{"compound": "gas-phase reaction Al(dmap)Cl2 → Al(CH3N(CH2)CH3)Cl2 + CH3CHO", "system": "dmap: 1-dimethylamino-2-propoxide", "method": "transition-state theory on PBE0-D3(BJ) with Lindemann falloff", "remark": "the same calculation in ωB97M-V missed its lab check on main-group rates; the saddle lies below the separated products", "log10 of the rate constant in s⁻¹ (300 °C, in 100 Pa of N2)": -9.5}
{"compound": "B out-diffusion at the Al/Ni-terminated NiAl(110) surface", "system": "1.4 B nm⁻², initial state: lowest-energy site 2.15–4.3 Å deep, final state: lowest-energy site ≤ 2.15 Å deep", "method": "BEEF-vdW + harmonic transition-state theory on rescaled rev-vdW-DF2 geometries and vibrations", "remark": "not checked against measurements; a whole plane shifted sideways, so it may depend on the slab's size", "log10 of the rate constant in s⁻¹ (200 °C)": 12.3, "log10 of the rate constant in s⁻¹ (300 °C)": 12.4, "log10 of the rate constant in s⁻¹ (400 °C)": 12.5}
{"compound": "Si28B6P4O75 model of BPSG with three B and two P for every 14 Si", "system": "reaction P-O + H2 → P-H + H-O of one molecule with one P-O bond, for cleavage of one typical 1.57 Å bond between the P under attack (bound to 4 O) and the departing O (bound to 1 P and 1 Si, bond angle 128°)", "method": "transition-state theory on r²SCAN+rVV10", "remark": "not checked against measurements; the glass is a bond-switching model; may be several orders of magnitude too high; the highest of 2 saddles; the H passes by way of another atom; a higher saddle may lie on the way; no tunnelling or back reaction", "log10 of the rate constant in s⁻¹ (once the molecule is beside the bond, 25 °C)": -26.8, "log10 of the rate per bond in s⁻¹ (in equilibrium with the gas at 1 bar, 25 °C)": -30.5}
{"compound": "P2O5-SiO2 glass with an atomic ratio Si:P of 8:1 (model composition Si32P4O74)", "system": "reaction P=O + H2O → P(OH)-OH of one molecule with one P=O bond, at one 1.45 Å P=O bond of the attacked PO4 unit, selected for low transition-state energy, the doubly bonded O bound to 1 P", "method": "transition-state theory on r²SCAN+rVV10", "remark": "not checked against measurements; the glass is a bond-switching model; may be several orders of magnitude too high; no tunnelling or back reaction", "log10 of the rate constant in s⁻¹ (once the molecule is beside the bond, 25 °C)": -7.3, "log10 of the rate per bond in s⁻¹ (in equilibrium with the gas at 1 bar, 25 °C)": -7.3}
{"compound": "hydrogenated amorphous silicon carbonitride (SiCN:H) with 39% H (modelled as Si36N22C28H54)", "system": "reaction Si-N + H2S → Si-SH + H-N of one molecule with one Si-N bond, at one 1.73 Å bond picked as typical, with the attacked Si bonded to 2 N and 2 C, and the leaving N to 1 H and 2 Si at angles of 121° and 123° to the bond", "method": "transition-state theory on r²SCAN+rVV10", "remark": "not checked against measurements; the glass is a bond-switching model; may be several orders of magnitude too high; the attacked bond doesn't fully break; no tunnelling or back reaction", "log10 of the rate constant in s⁻¹ (once the molecule is beside the bond, 25 °C)": -19.1, "log10 of the rate per bond in s⁻¹ (in equilibrium with the gas at 1 bar, 25 °C)": -22.7}
{"compound": "amorphous ZrSiO4", "system": "reaction Si-O + H2O → Si-OH + H-O of one molecule with one Si-O bond, at one 1.67 Å bond picked for a low transition state, with the attacked Si bonded to 4 O, and the leaving O to 1 Si and 2 Zr at angles of 98° and 105° to the bond", "method": "transition-state theory on r²SCAN+rVV10", "remark": "not checked against measurements; a learned potential made the glass; other bonds change too; the search is unsure in glasses with a metal; includes the molecule's move from another atom, where it may react more easily; rough, as the saddle's unstable mode wasn't resolved; no tunnelling or back reaction", "log10 of the rate constant in s⁻¹ (once the molecule is beside the bond, 400 °C)": 7.8, "log10 of the rate constant in s⁻¹ (once the molecule is beside the bond, 900 °C)": 10.0}
{"compound": "gas-phase reaction SiH2Cl2 → SiHCl + HCl", "method": "transition-state theory on PBE0-D3(BJ) with Lindemann falloff", "remark": "the same calculation in ωB97M-V missed its lab check on main-group rates; the saddle lies below the separated products", "log10 of the rate constant in s⁻¹ (300 °C, in 100 Pa of N2)": -12.1}
{"compound": "diffusion of subsurface O toward the stepped Ir(211) surface", "system": "least strongly bound atom of the O adlayer (9.6 nm⁻², 7 per cell), from its lowest-energy site within 2.15 Å below the surface to its lowest-energy adsorption site, other adatoms remaining on the surface", "method": "r²SCAN+rVV10 + harmonic transition-state theory on rescaled rev-vdW-DF2 geometries and vibrations", "remark": "not checked against measurements; metastable, as a structure with another adatom moved lies lower; rough, as the saddle is mainly a motion of other atoms; the saddle leads to a state with another adatom moved", "log10 of the rate constant in s⁻¹ (200 °C)": 12.2, "log10 of the rate constant in s⁻¹ (300 °C)": 12.4, "log10 of the rate constant in s⁻¹ (400 °C)": 12.5}
{"compound": "diffusion of subsurface N toward the stepped Mo(321) surface", "system": "1.8 N nm⁻², initial state: lowest-energy site 2.15–4.3 Å deep, final state: lowest-energy site ≤ 2.15 Å deep", "method": "rev-vdW-DF2 + harmonic transition-state theory", "log10 of the rate constant in s⁻¹ (200 °C)": 3.0, "log10 of the rate constant in s⁻¹ (300 °C)": 4.7, "log10 of the rate constant in s⁻¹ (400 °C)": 5.9}
{"compound": "amorphous MgSiO3 network", "system": "reaction Si-O + H2O → Si-OH + H-O of one molecule with one Si-O bond, for cleavage of one typical 1.61 Å bond between the Si under attack (bound to 4 O) and the departing O (bound to 1 Si and 3 Mg, at 82°, 99° and 113° to that bond)", "method": "transition-state theory on r²SCAN+rVV10", "remark": "not checked against measurements; a learned potential made the glass; other bonds change too; may be several orders of magnitude too high; the search is unsure in glasses with a metal; includes the molecule's move from another atom, where it may react more easily; the attacked bond doesn't fully break; no tunnelling or back reaction", "log10 of the rate constant in s⁻¹ (once the molecule is beside the bond, 25 °C)": -9.2}
{"compound": "H penetration into Rh(100)", "system": "θ_H = 1.7 atoms/nm², lowest surface minimum → lowest subsurface minimum ≤ 2.15 Å deep, tunneling excluded", "method": "r²SCAN+rVV10 + harmonic transition-state theory on rescaled rev-vdW-DF2 geometries and vibrations", "log10 of the rate constant in s⁻¹ (200 °C)": -0.6, "log10 of the rate constant in s⁻¹ (300 °C)": 1.7, "log10 of the rate constant in s⁻¹ (400 °C)": 3.4}
{"compound": "inward diffusion of H at the Si-terminated Mo3Si(110) surface", "system": "1.5 H atoms/nm², from its most stable site on the surface to that up to 2.15 Å deep, no tunneling", "method": "RPBE + harmonic transition-state theory on rescaled rev-vdW-DF2 geometries and vibrations", "remark": "not checked against measurements", "log10 of the rate constant in s⁻¹ (200 °C)": 2.8, "log10 of the rate constant in s⁻¹ (300 °C)": 4.6, "log10 of the rate constant in s⁻¹ (400 °C)": 5.8}